- copper (Cu) in Fm-3m, interstitial C paired with W substituting for Cu, 108-site supercell: PBEsol on rescaled r2SCAN geometries (remark: not checked against measurements; only an order of magnitude, with no vibrational entropy) log10 of the equilibrium association constant K = [XY]/([X][Y]) in dilute solution at 100 °C (pair and free-solute concentrations per host atom) 16.5, log10 of the equilibrium association constant K = [XY]/([X][Y]) in dilute solution at 400 °C (pair and free-solute concentrations per host atom) 9.5